Computed values

Formula  Symmetry  Case  Functional  Remark  Result
TaVSn₂S₆TeSe  #156  (0001) biaxial strain, ε∥ = +2.4%, ε⊥ = 0  vdW-DF-cx  -  magnetic moment per atom 0.10 μB per atom
NaBiZr₂O₆  #123  at the lattice parameters of NaBiTi₂O₆  PBEsol  doubtful  hole effective mass (harmonic mean over directions) 0.649 m0
lead monoxide  -  ultrathin sheet, in-plane εxx = εyy = +0.5%  LDA  -  computed bandgap energy 2.63 eV
ordered Hf₀.₂Ti₀.₈N  #166  -0.75% [112̄0] uniaxial strain  PBE  -  a-axis lattice constant 3.054 Å; unit-cell parameter c 37.31 Å; mass density 7.305 g cm⁻³; mean NN distance 2.143 Å; minimum first-shell distance around N 2.128 Å; longest center-to-vertex distance in the N coordination polyhedron 2.221 Å